Simulation summary

monoanion [Ni(HO2)3(H2O)3]⁻ in water solution, octahedral, triplet, ligand bound by 3 O, protonated at O ×3; ligand, in any protonation state: peroxide by ωB97M-V/SMD//B3LYP-D4 with 12 explicit outer waters → net IAO charge on the outer-sphere waters -0.35 e